Calculated properties

At the r2SCAN+rVV10 level, polar orthorhombic (Pca21) HfO2 with Gd on 6.25% of the cation sites and compensating vacancies on 1.56% of the O sites (stress-free, one SQS (Hf30Gd2O63), homogeneous switching, polar layers become spacers and spacers become polar) shows a mean anion shift relative to the cation sublattice of 0.541 Å and an effective charge per anion over the polarization reversal path of -1.94 e. According to r2SCAN+rVV10, polar orthorhombic (Pca21) ZrO2 with Gd on 6.25% of the cation sites and compensating vacancies on 1.56% of the O sites ((111)-oriented film at +1% epitaxial strain, biaxial, one Zr30Gd2O63 special quasirandom structure, uniform switching through the Pbcm phase, oxygen ions passing through the cation planes) has a mean anion shift relative to the cation sublattice of 0.759 Å and an effective charge per anion over the polarization reversal path of -2.00 e. At the r2SCAN+rVV10 level, polar orthorhombic (Pca21) ZrO2 with Mg on 3.12% of the cation sites and compensating vacancies on 1.56% of the O sites ((001)-oriented film at +2% epitaxial strain, biaxial, one Zr31MgO63 special quasirandom structure, uniform switching through the Pbcm phase, oxygen ions passing through the cation planes) shows a mean anion shift relative to the cation sublattice of 0.746 Å and an effective charge per anion over the polarization reversal path of -2.05 e. According to r2SCAN+rVV10, the polar orthorhombic Pca2_1 phase of HfO2 with 12.5% of its cations replaced by Al clustered on neighbouring sites and 3.12% of its O sites vacant for charge compensation (polar–spacer layer exchange pathway, uniform ferroelectric switching in a Hf28Al4O62 supercell at zero stress) has a mean anion shift relative to the cation sublattice of 0.471 Å and an effective charge per anion over the polarization reversal path of -1.95 e. According to r2SCAN+rVV10, Pca2₁ HfO2 ((011)-oriented layer strained biaxially by -1%, whole-crystal polarization flip by way of the tetragonal polymorph) has a mean anion shift relative to the cation sublattice of 0.584 Å and an effective charge per anion over the polarization reversal path of -1.96 e. At the r2SCAN+rVV10 level, polar orthorhombic (Pca21) HfO2 with Pb on 9.38% of the cation sites and compensating vacancies on 4.69% of the O sites (stress-free, one quasi-random Hf29Pb3O61 cell, uniform polarization reversal with the polar and spacer layers swapping roles) shows a mean anion shift relative to the cation sublattice of 0.495 Å and an effective charge per anion over the polarization reversal path of -1.93 e. At the r2SCAN+rVV10 level, polar orthorhombic (Pca21) HfO2 with Ba on 6.25% of the cation sites and compensating vacancies on 3.12% of the O sites (zero pressure, single Hf30Ba2O62 SQS realization, uniform (no nucleation or domain walls) switching via Pbcm with through-plane O displacement past the cations) shows a mean anion shift relative to the cation sublattice of 0.647 Å and an effective charge per anion over the polarization reversal path of -2.06 e. At the r2SCAN+rVV10 level, polar orthorhombic (Pca21) Hf0.5Zr0.5O2 with Gd on 6.25% of the cation sites and compensating vacancies on 1.56% of the O sites ((111) film at +2% biaxial strain, one quasi-random Hf15Zr15Gd2O63 cell, uniform polarization reversal with oxygen crossing the cation planes, through Pbcm) shows a mean anion shift relative to the cation sublattice of 0.757 Å and an effective charge per anion over the polarization reversal path of -2.02 e. According to r2SCAN+rVV10, polar orthorhombic (Pca21) ZrO2 with Ce on 6.25% of the cation sites (zero stress, one Zr30Ce2O64 SQS supercell, coherent switching path through the t-phase) has a mean anion shift relative to the cation sublattice of 0.557 Å and an effective charge per anion over the polarization reversal path of -1.96 e. According to r2SCAN+rVV10, Gd- and F-doped o-ZrO2 (Pca2₁), Gd on 3.12% of cation sites and F on 1.56% of anion sites (zero stress, one Zr31GdO63F SQS supercell, coherent switching path through the t-phase) has a mean anion shift relative to the cation sublattice of 0.570 Å and an effective charge per anion over the polarization reversal path of -1.93 e. At the r2SCAN+rVV10 level, wurtzite Al0.67Sc0.33N with 2.08% Be on the cation sublattice and 2.08% O on the anion sublattice (zero stress, one Al31Sc16BeN47O SQS supercell, coherent switching path through the planar layered-hexagonal structure) shows a mean anion shift relative to the cation sublattice of 1.055 Å and an effective charge per anion over the polarization reversal path of -2.98 e. According to r2SCAN+rVV10, polar orthorhombic (Pca21) Hf0.5Zr0.5O2 with Si on 6.25% of the cation sites ((001)-oriented film at -2% epitaxial strain, biaxial, one Hf15Zr15Si2O64 special quasirandom structure, uniform switching through the Pbcm phase, oxygen ions passing through the cation planes) has a mean anion shift relative to the cation sublattice of 0.806 Å and an effective charge per anion over the polarization reversal path of -2.00 e. At the r2SCAN+rVV10 level, the polar o-phase of ZrO2 (Pca2_1) with Sn substituting 6.25% of the cations and 1.56% of the O sites left vacant without charge compensation (stress-free, one SQS (Zr30Sn2O63), homogeneous switching, polar layers become spacers and spacers become polar) shows a mean anion shift relative to the cation sublattice of 0.545 Å and an effective charge per anion over the polarization reversal path of -1.97 e. At the r2SCAN+rVV10 level, wurtzite-structure AlN containing 8.33 at.% zinc and 8.33 at.% titanium relative to total cations (zero stress, one Al40Zn4Ti4N48 SQS supercell, coherent switching path through the planar layered-hexagonal structure) shows a mean anion shift relative to the cation sublattice of 1.159 Å and an effective charge per anion over the polarization reversal path of -2.99 e. At the r2SCAN+rVV10 level, polar orthorhombic (Pca21) Hf0.5Zr0.5O2 with Al on 6.25% of the cation sites and compensating vacancies on 1.56% of the O sites ((111) film at +2% biaxial strain, one quasi-random Hf15Zr15Al2O63 cell, uniform polarization reversal with the polar and spacer layers swapping roles) shows a mean anion shift relative to the cation sublattice of 0.382 Å and an effective charge per anion over the polarization reversal path of -1.95 e. At the r2SCAN+rVV10 level, La/Ta co-substituted Pca2₁ ZrO2 (La on 6.25% of cation sites, Ta on 6.25% of cation sites) (zero pressure, single Zr28La2Ta2O64 SQS realization, uniform (no nucleation or domain walls) switching via Pbcm with through-plane O displacement past the cations) shows a mean anion shift relative to the cation sublattice of 0.716 Å and an effective charge per anion over the polarization reversal path of -2.02 e. According to r2SCAN+rVV10, polar orthorhombic (Pca21) Hf0.5Zr0.5O2 with Ca on 3.12% of the cation sites and compensating vacancies on 1.56% of the O sites (+1% biaxially strained (111) film, disorder represented by a single Zr16Hf15CaO63 SQS, concerted polarization flip, polar and spacer layers exchanging roles) has a mean anion shift relative to the cation sublattice of 0.525 Å and an effective charge per anion over the polarization reversal path of -1.96 e. At the r2SCAN+rVV10 level, polar orthorhombic (Pca21) HfO2 with Sr on 3.12% of the cation sites and compensating vacancies on 1.56% of the O sites (stress-free, one quasi-random Hf31SrO63 cell, uniform polarization reversal with oxygen crossing the cation planes, through Pbcm) shows a mean anion shift relative to the cation sublattice of 0.683 Å and an effective charge per anion over the polarization reversal path of -2.04 e. According to r2SCAN+rVV10, wurtzite-structure AlN containing 25 at.% magnesium and 12.5 at.% tantalum relative to total cations ((0001) film, +2% biaxial strain, Al30Mg12Ta6N48 SQS cell, homogeneous polarization switching via the h-BN-like structure) has a mean anion shift relative to the cation sublattice of 1.026 Å and an effective charge per anion over the polarization reversal path of -3.09 e. At the r2SCAN+rVV10 level, polar orthorhombic (Pca21) HfO2 with Ti on 9.38% of the cation sites (zero pressure, single Hf29Ti3O64 SQS realization, uniform (no nucleation or domain walls) switching via Pbcm with through-plane O displacement past the cations) shows a mean anion shift relative to the cation sublattice of 0.705 Å and an effective charge per anion over the polarization reversal path of -2.04 e. According to r2SCAN+rVV10, HfO2 (polar orthorhombic, Pca2_1) with Si on 6.25% of cation sites, dopants filling adjacent cation planes in turn, the planes perpendicular to the orthorhombic c axis of the polar phase (σ = 0, Hf30Si2O64 cell, uniform +P → tetragonal → −P switching) (remark: the tetragonal structure is distorted) has a mean anion shift relative to the cation sublattice of 0.484 Å and an effective charge per anion over the polarization reversal path of -1.95 e. According to r2SCAN+rVV10, polar orthorhombic (Pca21) HfO2 with Mo on 6.25% of the cation sites and compensating vacancies on 3.12% of the cation sites (stress-free, one quasi-random Hf29Mo2O64 cell, uniform polarization reversal through the tetragonal structure) (remark: the tetragonal structure is distorted) has a mean anion shift relative to the cation sublattice of 0.573 Å and an effective charge per anion over the polarization reversal path of -1.94 e. According to r2SCAN+rVV10, polar orthorhombic (Pca21) Hf0.5Zr0.5O2 with C on 3.12% of the cation sites (stress-free, one SQS (Zr16Hf15CO64), homogeneous switching, polar layers become spacers and spacers become polar) has a mean anion shift relative to the cation sublattice of 0.510 Å and an effective charge per anion over the polarization reversal path of -1.94 e. According to r2SCAN+rVV10, polar orthorhombic (Pca21) HfO2 with Sr on 3.12% of the cation sites and compensating vacancies on 1.56% of the O sites (-1% biaxially strained (001) film, disorder represented by a single Hf31SrO63 SQS, concerted polarization flip, polar and spacer layers exchanging roles) has a mean anion shift relative to the cation sublattice of 0.554 Å and an effective charge per anion over the polarization reversal path of -1.99 e. According to r2SCAN+rVV10, La-doped wurtzite Al0.83Sc0.17N with La on 8.33% of cation sites (zero stress, one Al36Sc8La4N48 SQS supercell, coherent switching path through the planar layered-hexagonal structure) has a mean anion shift relative to the cation sublattice of 1.138 Å and an effective charge per anion over the polarization reversal path of -2.98 e. At the r2SCAN+rVV10 level, polar orthorhombic (Pca21) Hf0.5Zr0.5O2 with Mg on 3.12% of the cation sites and compensating vacancies on 1.56% of the O sites ((001) film, -2% biaxial strain, Zr16Hf15MgO63 SQS cell, homogeneous polarization switching via the tetragonal phase) shows a mean anion shift relative to the cation sublattice of 0.565 Å and an effective charge per anion over the polarization reversal path of -2.03 e. According to r2SCAN+rVV10, wurtzite GaN with Hf on 6.25% of the cation sites and compensating vacancies on 2.08% of the cation sites (stress-free, one quasi-random Ga44Hf3N48 cell, uniform polarization reversal through the layered hexagonal structure) has a mean anion shift relative to the cation sublattice of 1.243 Å and an effective charge per anion over the polarization reversal path of -2.97 e. According to r2SCAN+rVV10, polar orthorhombic (Pca21) ZrO2 with Ba on 3.12% of the cation sites and compensating vacancies on 1.56% of the O sites ((001)-oriented film at -3% epitaxial strain, biaxial, one Zr31BaO63 special quasirandom structure, uniform switching through the Pbcm phase, oxygen ions passing through the cation planes) has a mean anion shift relative to the cation sublattice of 0.640 Å and an effective charge per anion over the polarization reversal path of -1.94 e. At the r2SCAN+rVV10 level, polar orthorhombic (Pca21) ZrO2 with Y on 6.25% of the cation sites and compensating vacancies on 1.56% of the O sites ((001) film at 0% biaxial strain, one quasi-random Zr30Y2O63 cell, uniform polarization reversal with the polar and spacer layers swapping roles) shows a mean anion shift relative to the cation sublattice of 0.524 Å and an effective charge per anion over the polarization reversal path of -1.97 e.